Computed values

| Compound | System | Theory | Remark | Result |
|---|---|---|---|---|
| Nb adatom on a free-standing 1T-HfS$_{2}$ monolayer containing a single top-layer S vacancy | where it lands from below | r2SCAN+rVV10 | this method missed its lab check | height above the sheet's mid-plane -2.10 Å |
| one Cd atom on free-standing monolayer GaS with one S vacancy in the upper face | at the transition state for passing through | r2SCAN+rVV10 | - | height above the sheet's mid-plane -3.82 Å; Bader charge of Cd 0.80 e; Hirshfeld moment of Cd 0.27 μB; net spin moment 0.0 μB; shortest Cd-S distance 2.45 Å; deformation energy of the sheet 2.75 eV |